DFT results

| Crystal | Functional | Remark | log10(k_1/s⁻¹), forward step, T = 200 °C | log10(k_1/s⁻¹), forward step, T = 300 °C | log10(k_1/s⁻¹), forward step, T = 400 °C | log10(k_rev/s⁻¹) at 300 °C, per site at unit coverages | Reactive sticking coefficient at 300 °C (log10) |
|---|---|---|---|---|---|---|---|
| dissociation of adsorbed CO2 into adsorbed CO and O on Ni/Si-terminated NiSi(010) (b < a < c setting) | harmonic transition-state theory on r2SCAN+rVV10//rev-vdW-DF2 | the same calculation in rev-vdW-DF2 missed its lab check on barriers | 6.7 | 7.9 | 8.7 | 1.6 | 0.0 |